First-principles data

## AlAsO3 [R-3], hole transport
r2SCAN with spin–orbit coupling results
Seebeck coefficient α for a doping density of 1e+18/cm³ at 600 K: 630 μV/K
Seebeck coefficient α for a doping density of 1e+19/cm³ at 600 K: 433 μV/K
Seebeck coefficient α for a doping density of 1e+20/cm³ at 600 K: 243 μV/K
Seebeck coefficient α for a doping density of 1e+21/cm³ at 600 K: 94 μV/K

## La6BO6N3 [Cmcm], electron carriers
r2SCAN with spin–orbit coupling results
Seebeck coefficient α for a doping density of 1e+18/cm³ at room temperature: -476 μV/K
Seebeck coefficient α for a doping density of 1e+19/cm³ at room temperature: -280 μV/K
Seebeck coefficient α for a doping density of 1e+20/cm³ at room temperature: -102 μV/K

## PbSbF7 [P-1], electrons
r2SCAN with spin–orbit coupling results
Seebeck coefficient α for a doping density of 1e+18/cm³ at 900 K: -672 μV/K
Seebeck coefficient α for a doping density of 1e+19/cm³ at 900 K: -474 μV/K
Seebeck coefficient α for a doping density of 1e+20/cm³ at 900 K: -278 μV/K
Seebeck coefficient α for a doping density of 1e+21/cm³ at 900 K: -96 μV/K

## Ti(TeO3)2 [P2_1/c]
r2SCAN results
vibrational contribution to the free energy at 50 K: 65 meV/atom
vibrational contribution to the free energy at 100 K: 62 meV/atom
vibrational contribution to the free energy at 200 K: 50 meV/atom
vibrational contribution to the free energy at 298 K: 31 meV/atom
vibrational contribution to the free energy at 600 K: -66 meV/atom
vibrational contribution to the free energy at 1000 K: -248 meV/atom